{"compound": "Al(CH3)3* → Al(CH3)2* + CH3* step on a mixed Al/Ni-terminated NiAl(110) slab carrying 1.2 co-adsorbed iPr-amd per nm²", "system": "1.64 nm² cell, iPr-amd: N,N'-diisopropylacetamidinate", "method": "rev-vdW-DF2", "remark": "this method missed its lab check on clean surfaces' barriers; the saddle has no imaginary mode on a rigid slab", "reverse E_a relative to isolated adsorbed products [eV]": 0.50}